{"formula": "interstitial molecular O2 in amorphous gallium zinc oxide (Ga:Zn = 1:5)", "case": "site: beside a void, form at q = 0: triplet O2, metal bonds: none on the first O, Zn at 2.38 Å on the second O", "xc": "HSE", "remark": "a learned potential made the glass; not checked against measurements, and a related check on crystals missed; one site in one model; includes a lasting rearrangement of the glass", "effective electron–electron correlation energy U [eV]": 0.55}
{"formula": "a Si dangling bond (backed by three Si) near the interface of SiO2 on Si(001) under 1.5% biaxial compression", "case": "0.9 Å into the Si from interface 2", "xc": "HSE", "remark": "one site in one model; this method failed its lab check", "U_eff (q = 0) [eV]": 1.02}
{"formula": "V_O near the SiO2/4H-SiC(11-20) interface", "case": "4.9 Å from interface 1 in a-SiO2, coordinated by 2 Si", "xc": "TASK", "remark": "one site in one model; not converged with the cell's size; the same calculation in HSE06 missed its lab check", "U_eff (q = +1) [eV]": -2.20}
{"formula": "a-InGaZnO4 with interstitial O", "case": "site with a peroxo bridge for q = 0, linking two Ga (1.91, 2.08 Å) on one O to Zn (2.00 Å) and In (2.17 Å) on the other", "xc": "r²SCAN", "remark": "a learned potential made the glass; not checked against measurements, and a related check on crystals missed; a single hole may be bound too weakly; one site in one model; includes a lasting rearrangement of the glass; a lower form of another sort isn't counted", "effective electron–electron correlation energy U [eV]": -0.81}
{"formula": "H_i point defect near the interface of a-HfO2 on a-InGaZn4O7", "case": "amorphous InGaZn4O7 layer, 3.4 Å away from interface 1, bonded to 1 oxygen when the charge is +1 and to 2 zinc when it is -1", "xc": "r²SCAN", "remark": "one site in one model; a charge may be bound only by the small cell; the same calculation in HSE06 missed its lab check", "U_eff (q = 0) [eV]": -3.54}
{"formula": "amorphous indium gallium zinc oxide (In:Ga:Zn = 3:2:1 in atomic ratio) with interstitial oxygen", "case": "at a site where it rests at charge 0 as a peroxide ion, with O bonded to Zn at 2.10 Å, In at 2.13 Å, In at 2.37 Å, and O bonded to Ga at 2.08 Å, In at 2.27 Å, In at 2.58 Å", "xc": "r²SCAN", "remark": "a learned potential made the glass; not checked against measurements, and a related check on crystals missed; a single hole may be bound too weakly; one site in one model", "effective electron–electron correlation energy U [eV]": -0.66}
{"formula": "near-interfacial V_O in an amorphous Hf0.5Zr0.5O2/SiO2 bilayer, both layers amorphous", "case": "site with 2 Hf and 1 Zr neighbors in amorphous Hf0.5Zr0.5O2, 2.7 Å away from interface 1", "xc": "r²SCAN", "remark": "one site in one model; includes a wider rearrangement of the stack; not converged with the cell's size; a lower structure may be missing; the same calculation in HSE06 missed its lab check", "U_eff (q = +1) [eV]": -0.27}
{"formula": "interstitial O in amorphous In-Ga-Zn oxide (In:Ga:Zn = 1:3:2)", "case": "at a site where it rests at charge 0 as a peroxide ion, with O bonded to Zn at 2.06 Å, In at 2.16 Å, Zn at 2.17 Å, and O bonded to Zn at 1.94 Å, Zn at 1.99 Å", "xc": "HSE06 (relaxed in HSE06)", "remark": "a learned potential made the glass; not checked against measurements, and a related check on crystals missed; one site in one model", "effective electron–electron correlation energy U [eV]": -0.29}
{"formula": "substitutional N on the O site in amorphous In-Ga-O (In:Ga = 1:5)", "case": "O site originally coordinated by three Ga atoms at 1.83, 1.95 and 1.95 Å", "xc": "DD-PBE0", "remark": "a learned potential made the glass; not checked against measurements, and a related check on crystals missed; a single hole may be bound too weakly; one site in one model", "effective electron–electron correlation energy U [eV]": 0.68}
{"formula": "oxygen vacancy near the a-SiO2/a-InGaZnO4 interface (model 2)", "case": "interface 1, depth 5.2 Å into a-InGaZnO4, CN(Ga) = 1, CN(In) = 1, CN(Zn) = 2", "xc": "r²SCAN", "remark": "one site in one model; a nearby site is lower; a lower state of another sort isn't counted; not converged with the cell's size; a lower structure may be missing; the same calculation in HSE06 missed its lab check", "U_eff (q = +1) [eV]": -1.03}
{"formula": "interstitial O2 molecule in a-InGaZnO of composition In:Ga:Zn = 2:1:3", "case": "site: beside a void, form at q = 0: triplet O2, metal bonds: none on the first O, Zn at 2.19 Å on the second O", "xc": "HISS", "remark": "a learned potential made the glass; not checked against measurements, and a related check on crystals missed; one site in one model", "effective electron–electron correlation energy U [eV]": 0.46}
{"formula": "amorphous indium gallium zinc oxide (In:Ga:Zn = 1:3:6 in atomic ratio) with interstitial oxygen", "case": "at a site where it rests at charge 0 as a peroxide ion, with O bonded to Ga at 1.94 Å, Ga at 1.97 Å, Zn at 2.35 Å, and O bonded to Zn at 2.06 Å, Zn at 2.32 Å, Zn at 2.49 Å", "xc": "HISS", "remark": "a learned potential made the glass; not checked against measurements, and a related check on crystals missed; a single hole may be bound too weakly; one site in one model; a lower form of another sort isn't counted", "effective electron–electron correlation energy U [eV]": -0.72}
{"formula": "O-site N dopant in amorphous InGaZnO (In/Ga/Zn = 3/1/2)", "case": "O site, d(O–In) = 2.08, 2.16, 2.20, 2.28 Å in the pristine structure", "xc": "r²SCAN", "remark": "a learned potential made the glass; not checked against measurements, and a related check on crystals missed; a single hole may be bound too weakly; one site in one model", "effective electron–electron correlation energy U [eV]": 0.27}
{"formula": "interstitial O in amorphous In-Ga-O with an In/Ga atomic ratio of 2/1", "case": "site of a peroxide dumbbell at defect charge 0, one O lying 1.98 Å from Ga and 2.26 Å from In, its partner 2.22 and 2.24 Å from two In atoms", "xc": "r²SCAN", "remark": "a learned potential made the glass; not checked against measurements, and a related check on crystals missed; a single hole may be bound too weakly; one site in one model", "effective electron–electron correlation energy U [eV]": -0.56}
{"formula": "O-site N dopant in amorphous InGaZnO (In/Ga/Zn = 2/3/1)", "case": "in place of an O atom that had two Ga neighbors at 1.85 and 2.02 Å and one In neighbor at 2.09 Å", "xc": "DD-PBE0", "remark": "a learned potential made the glass; not checked against measurements, and a related check on crystals missed; a single hole may be bound too weakly; one site in one model; includes a lasting rearrangement of the glass", "effective electron–electron correlation energy U [eV]": -0.31}
{"formula": "+2 charge state of the peroxide created when holes self-trap in amorphous In2O3", "case": "on atoms within a few Å of an O site at the VBM, initial O–In bond lengths 2.09, 2.15 and 2.25 Å", "xc": "r²SCAN", "remark": "a learned potential made the glass; not checked against measurements, and a related check on crystals missed; a single hole may be bound too weakly; one site in one model; includes a lasting rearrangement of the glass", "effective electron–electron correlation energy U [eV]": -0.28}
{"formula": "defect of charge +2 consisting of holes self-trapped as a peroxide in an amorphous oxide of indium, gallium and zinc in the atomic ratio 5:1:3", "case": "within a few Å of an O site at the valence band maximum, originally coordinated to three Zn (1.90, 1.94, 1.95 Å) and one In (2.64 Å)", "xc": "HISS", "remark": "a learned potential made the glass; not checked against measurements, and a related check on crystals missed; a single hole may be bound too weakly; one site in one model", "effective electron–electron correlation energy U [eV]": -0.64}
{"formula": "interstitial H near the interface of HfO2/SiO2 on Si0.75Ge0.25(001) strained to Si", "case": "0.7 Å into the amorphous SiO2 from interface 4, the lower (001) face of Si0.75Ge0.25 against SiO2, bonded to 1 O at charge +1, bonded to 1 Si at charge -1", "xc": "HSE", "remark": "one site in one model; the defect moves or rebonds away from this site; not converged with the cell's size; its depth differs with its charge; this method missed its lab check", "U_eff (q = 0) [eV]": -2.06}
{"formula": "self-trapped-hole peroxide center with net charge +2 in amorphous In-Zn mixed oxide ([In]:[Zn] = 1:1)", "case": "on atoms within a few Å of an O site at the top of the valence band, originally bonded to Zn at 1.97 Å, Zn at 2.05 Å, In at 2.15 Å, In at 2.19 Å", "xc": "HISS", "remark": "a learned potential made the glass; not checked against measurements, and a related check on crystals missed; a single hole may be bound too weakly; one site in one model; includes a lasting rearrangement of the glass; a lower form of another sort isn't counted", "effective electron–electron correlation energy U [eV]": -1.23}
{"formula": "O-site N dopant in amorphous InGaZnO (In/Ga/Zn = 4/1/1)", "case": "O site, d(O–In) = 2.14, 2.18, 2.24, 2.40 Å in the pristine structure", "xc": "HISS", "remark": "a learned potential made the glass; not checked against measurements, and a related check on crystals missed; a single hole may be bound too weakly; one site in one model", "effective electron–electron correlation energy U [eV]": 0.21}
{"formula": "self-trapped-hole peroxide center with net charge +2 in amorphous In-Ga mixed oxide ([In]:[Ga] = 1:1)", "case": "on atoms no more than a few Å from an O site at the VB top that originally had one Ga–O bond of 1.91 Å and In–O bonds of 2.04 and 2.13 Å", "xc": "r²SCAN", "remark": "a learned potential made the glass; not checked against measurements, and a related check on crystals missed; a single hole may be bound too weakly; one site in one model", "effective electron–electron correlation energy U [eV]": -0.03}
{"formula": "Ge vacancy near the pseudomorphic Si0.5Ge0.5/Si(001) interface", "case": "4.9 angstroms inside the Si0.5Ge0.5 from interface 1, at a site with 2 Ge and 2 Si bonds", "xc": "HISS", "remark": "one site in one model; the same calculation in HSE06 missed its lab check", "U_eff (q = -1) [eV]": 0.28}
{"formula": "H_i point defect near the interface of a-HfO2 on a-In3GaZn2O8", "case": "d = 3.0 Å from interface 1 into a-In3GaZn2O8, bonding: 1 O (q = +1), 1 Ga + 1 In (q = -1)", "xc": "HSE", "remark": "one site in one model; this method missed its lab check", "U_eff (q = 0) [eV]": -3.81}
{"formula": "H interstitial near where Al2O3 meets the (0001) face of Al0.25Ga0.75N", "case": "Ga-face (0001) Al0.25Ga0.75N against a-Al2O3, interface 1, 2.4 Å into the amorphous side, neighbours 1 O (charge +1) or 3 Al (charge -1)", "xc": "TASK", "remark": "one site in one model; its depth differs with its charge; the same calculation in HSE06 missed its lab check", "U_eff (q = 0) [eV]": -3.49}